Calculated properties

monoclinic K2NaUCl6 [P21/c, #14] was studied in r2SCAN+U, where its net magnetic moment equals 0.30 μB per atom.

tetragonal NaLaNb4O12 [I4/mmm, #139] was studied in r2SCAN shifted to the HSE06 gap, where its refractive index at long wavelengths equals 2.22, its electronic permittivity equals 4.94, its refractive index at 589 nm equals 2.31, its birefringence at long wavelengths equals 0.003, its birefringence at 589 nm equals 0.001 and its Abbe number equals 18.